Calculated properties

* reconstructed adsorbate-free β-Si3N4(0001), one impact of a neutral 25 eV H atom, normal incidence, aimed 0.1 Å from the highest Si atom, along a line passing 0.10 Å from Si 0.6 Å below the top and 1.66 Å from N at the top, slab at 0 K: r²SCAN molecular dynamics (remark: not checked against measurements; the pseudopotentials make the closest collision's repulsion too low; one trajectory, not a mean) kinetic energy of the reflected hydrogen atom 22.17 eV, final-to-initial energy ratio of scattered H 88.7 %, H reflection angle (from the surface normal) 23 °, deflection angle of the reflected H from its incoming direction 157 °